First-principles data

the gas-phase dissociative electron attachment e⁻ + AuMe(PF3) → Au(PF3)⁻ + CH3 | CCSD(T)//ωB97X-D3(BJ) (remark: not checked against measurements) | thermochemical threshold energy at 0 K: 1.17 eV
bare (110) face of GaP, reaction GeH4(g) → GeH3* + H* (dissociative adsorption; GeH3 goes to the Ga atom and H to the P atom) at two bonded surface atoms (bare Ga and bare P), lateral cell size 1.25 nm² | HSE06-D3(BJ)//r²SCAN+rVV10 (remark: its k-points omit Γ, so the gap may be too wide) | computed gap of the thin slab with its surface states (before the step): 2.34 eV | highest occupied level of the slab (before the step, relative to vacuum): -6.03 eV | lowest unoccupied level of the slab (before the step, relative to vacuum): -3.69 eV | computed gap of the thin slab with its surface states (at the transition state): 2.37 eV | computed gap of the thin slab with its surface states (with the products adsorbed): 2.43 eV
A-La2O3, oxygen–yttrium defect pair (O_i–Y_La), charge +2, at a 4-fold site of O, C1 symmetry, local vibrational mode: the highest of 2 | PBEsol at r²SCAN's lattice (remark: its lab check passed, but had no case like this; the structure may be metastable in r2SCAN) | harmonic wavenumber: 905 cm-1
RuF5* + Al* → RuF4* + AlF* on RuAl(100) (Al termination, precovered with 14.9 Al per nm²), lateral cell area: 1.07 nm² | harmonic transition-state theory on RPBE//rev-vdW-DF2 (remark: the surface itself rearranges; it may split as it lands; the layer is metastable; the barrier may be too low, as DFT didn't follow the whole path; may be too fast, as any rise to the separated fragments isn't counted; further bonds break past the saddle) | log10 of the forward rate constant in s⁻¹ (200 °C, per site at unit coverages): 9.5 | log10 of the forward rate constant in s⁻¹ (300 °C, per site at unit coverages): 10.2 | log10 of the forward rate constant in s⁻¹ (400 °C, per site at unit coverages): 10.7
alpha-quartz O2Si (space group P3_221), carbon–aluminum defect pair (C_Si–Al_Si), lowest-energy configuration for each charge state | HSE06 (remark: not checked against measurements) | transition level above valence band (0/-1): 2.18 eV | pressure coefficient of the transition level's height above the valence band (0/-1): -124 meV/GPa | pressure coefficient of the transition level's depth below the conduction band (0/-1): 229 meV/GPa
the reaction CH3OH* → CH2OH* + H* on Ru(0001) precovered with 1.3 (Cp) per nm², 1.59 nm² cell | RPBE//rev-vdW-DF2 (remark: not checked against measurements) | reaction energy (each species adsorbed separately): 0.04 eV
zinc-blende GaSb (space group F-43m), vacancy of Ga next to a vacancy of Sb, in its lowest form at each charge | HSE06 (remark: not checked against measurements) | transition level above valence band (0/-2): 0.45 eV | pressure coefficient of the transition level's height above the valence band (0/-2): -112 meV/GPa | pressure coefficient of the transition level's depth below the conduction band (0/-2): 265 meV/GPa
the aqueous cleavage of the Si-O bond of Si(C6H5)(OH)2-OSiH3 (a cluster model of a low-k film or a silane's monolayer) by F⁻, 3 further explicit waters, etchant at 1 mol/L, associative path | ωB97M-V/C-PCM//B3LYP-D4 (remark: this method missed its lab check) | Gibbs energy of the reactant complex relative to the separated reactants (25 °C): 7.1 kJ/mol | Gibbs energy of the first transition state relative to the separated reactants (Si-F forms, 25 °C): 34.8 kJ/mol | Gibbs energy of the intermediate relative to the separated reactants (adduct, 25 °C): 25.7 kJ/mol | Gibbs energy of the second transition state relative to the separated reactants (Si-O breaks, 25 °C): 55.3 kJ/mol | Gibbs energy of the product complex relative to the separated reactants (25 °C): 25.6 kJ/mol